Computed values

TiN(001)/m-HfO$_2$(010)/TiN(001) (+3.7 O/nm²), added Si atom (bonded to 4 O at 1.61 to 1.69 Å; 3.6 Å into the monoclinic HfO2(010) from the electrode's outer plane) at Si on Hf's site (3.6 Å into the monoclinic HfO2(010) from the electrode's outer plane) in a stack by r2SCAN ΔSCF (remark: atoms' shifts narrowly missed their lab check; one small model of the interface; includes a wider rearrangement of the stack; the oxide's binding energies are probably too high) -> Si 2p XPS peak position in binding energy (E$_F$ = 0, calibrated to one measured peak) 103.00 eV